Computed values

A two-dimensional crystal of ScSbSe2Te was studied in RPBE (remark: doubtful), where its electron affinity χ equals 4.62 eV.

Within PBEsol, Ni8CO [P4/mmm, tetragonal] (remark: doubtful) is found to have a density of states N(E) averaged over approximately E_F ± 0.4 eV of 1.284 states/eV per atom and a spin polarization near the Fermi level of -40.88 %.